r2SCAN+rVV10+SOC predicts that a sheet of Hf2ZrNbS8 in Pm (1 layer) has an electronic density of states near the Fermi level (within about 0.2 eV) of 0.333 states/eV per atom. DFT (PBEsol) gives Mn4Al3Zn in Im-3m a mass density of 6.106 g/cc, an average distance from each atom to its closest neighbor of 2.528 Å, a cell length a of 5.839 Å, a mean Al–neighbor distance (8 nearest neighbors) of 2.528 Å and a mean Zn–neighbor distance (8 nearest neighbors) of 2.528 Å. r2SCAN meta-GGA gives LaRhPF in P4/nmm an electronic density of states near the Fermi level (within about 0.2 eV) of 0.369 states/eV per atom. DFT (PBEsol) predicts that a Mn-for-Si substitution in nickel monosilicide in Pmmn (on 1 of 16 sublattice sites) has an electronic density of states near the Fermi level (within about 0.4 eV) of 0.290 states/eV per atom, a near-EF spin polarization of -11.45 %, a net spin magnetic moment per cell of 3.93 Bohr magnetons and a largest single-site spin moment (m_max) of 3.238 Bohr magnetons. HSE06 hybrid DFT predicts that Ag3PSe4 in Pmn21 has a calculated maximum bandgap in the neighbourhood of the Fermi energy of 1.324 eV and a calculated gap between the highest occupied and lowest unoccupied levels of 1.324 eV. HSE06 hybrid DFT gives a Br-for-Se substitution (next to 1 Ag and 3 Cr) in Cr4AgZnSe8 in I-4m2 (on 1 of 16 sublattice sites) an electronic density of states near the Fermi level (within about 0.4 eV) of 0.175 states/eV per atom, a near-EF spin polarization of 47.36 %, a net spin magnetic moment per cell of 23.08 Bohr magnetons and a largest single-site spin moment (m_max) of 3.151 Bohr magnetons. r2SCAN meta-GGA gives SrPd2Bi2 in P-1 a cell length a of 4.804 Å, a b of 4.925 Å and a unit-cell edge length c of 10.80 Å. rev-vdW-DF2 predicts that the Y4AgZn(110) surface in P4/mmm (film 12.5 angstroms in thickness) (remark: doubtful: it includes the strain energy of another functional's geometry) has a surface energy of 1.06 J/m^2. HSE06+D3 predicts that sodium hexachloropalladate(IV) in R-3 has a calculated band gap of 2.75 eV. vdW-DF-C09 predicts that Na2CdBr2Cl2 in Cmmm has an incompressibility of 20 GPa. DFT (PBEsol) predicts that a N-for-B substitution in ThRh2B2C in I4/mmm (on 1 of 10 sublattice sites) has an electronic density of states near the Fermi level (within about 0.4 eV) of 0.263 states/eV per atom. r2SCAN meta-GGA gives a neutral vacant Sr site in Sr2PtH6 in Cmce (supercell size: 36 atoms) a mean radial displacement of the defect's first coordination shell (positive outward) of 0.216 Å and a greatest distance moved by any host atom of 0.313 Å. r2SCAN+SOC gives Hf6PdGa2 in P-62m an electronic density of states near the Fermi level (within about 0.4 eV) of 0.805 states/eV per atom. HSE06 hybrid DFT gives the (10-10) surface of EuCdSn in P63mc (12.7 Å film) a magnetic moment per atom of 2.45 μB per atom. r2SCAN meta-GGA gives a Cd-for-Sn substitution in TiCoSn in Pnma (on 1 of 8 sublattice sites) a cell length a of 8.302 Å, a b of 4.091 Å, a unit-cell edge length c of 5.934 Å, a mean distance between the dopant and its 10 nearest neighbours of 2.830 Å and a relative variation of the volume per atom of -0.236 %. r2SCAN+D3(BJ) gives Mg8Bi in I4/mmm a volume per atom of 22.8 Å3/atom. r2SCAN+D3(BJ) gives LaYMg2Cd4 in P4/mmm a formation energy from the elements of -0.36 eV/atom. DFT (PBEsol) gives an As-for-Te substitution (next to 2 Mn and 1 Ti) in a sheet of Ti2MnTe6 (on 1 of 18 sublattice sites) an electronic density of states near the Fermi level (within about 0.4 eV) of 0.512 states/eV per atom and a largest single-site spin moment (m_max) of 2.687 Bohr magnetons. optB88-vdW gives FePt2Ni2 in R3m an electronic density of states near the Fermi level (within about 0.2 eV) of 1.234 states/eV per atom, a near-EF spin polarization of -65.47 % and a largest single-site spin moment (m_max) of 2.853 Bohr magnetons. r2SCAN meta-GGA predicts that the (100) surface of ScNiC2 in P4/nmm (6.7 Å film) has an electronic density of states near the Fermi level (within about 0.2 eV) of 0.466 states/eV per atom. optPBE-vdW gives the (11-20) surface of LaAg2Zn in R-3m (4.6 Å film) (remark: doubtful: it includes the strain energy of another functional's geometry) a surface energy of 0.86 J/m^2. r2SCAN meta-GGA gives CsRbNbVN4 in F-43m (remark: doubtful) a harmonic average of the effective mass of holes over crystal directions of 0.397 m_0. rev-vdW-DF2 gives a sheet of ZrS2Br2 in P-1 (1 layer) a harmonic average of the effective mass of holes over crystal directions of 6.457 m_0. PBEsol+D3(BJ)-ATM predicts that the UCu2P2(11-20) surface in P-3m1 (film 3.8 angstroms in thickness) has a calculated band gap of 0.00 eV. r2SCAN meta-GGA predicts that As substituting for Al in NiAs-type AlP in P63/mmc (1 in 18) has a substitution energy E_sub of 1.87 eV. MEAM (force field) predicts that the CoPt3(111) surface in Pm-3m (film 4.4 angstroms in thickness) has a surface energy of 1.83 J/m^2. AM05 predicts that MgAg2TiS4 in I-4 has a volume per atom of 22.1 Å3/atom. DFT (PBEsol) gives the CrTaC2(110) surface in P4/mmm (film 4.3 angstroms in thickness) an average distance from each atom to its closest neighbor of 1.991 Å, a film thickness (nucleus to nucleus) of 2.103 Å and a shortest interatomic contact of 1.923 Å. r2SCAN meta-GGA gives the ScZrTiAl(100) surface in P4/nmm (film 6.2 angstroms in thickness) a WF of 3.58 eV. BEEF-vdW predicts that a Na-for-Sr substitution (next to 3 Au and 4 Cu) in Sr2AuCu in P21/m (on 1 of 16 sublattice sites) (remark: doubtful: it includes the strain energy of another functional's geometry) has a substitution energy E_sub of 0.71 eV. HSE06 hybrid DFT predicts that K4Cu2AsSb in Amm2 has a calculated maximum bandgap in the neighbourhood of the Fermi energy of 1.711 eV and a calculated gap between the highest occupied and lowest unoccupied levels of 1.711 eV. PET-OMat-S (machine-learned potential) gives ordered BaSb0.75As0.25 in P1 a S-wave velocity of the polycrystalline material of 1.643 km/s and a Debye temperature from elastic constants of 160.0 K.